DFT results

formula, space group, system, theory, DOS near EF (about ±0.2 eV) [states/eV per atom]
intermetallic CaAu4In2, "I4/mmm, No. 139", lattice parameters set to CaAu4Ag2 values, WC, 0.319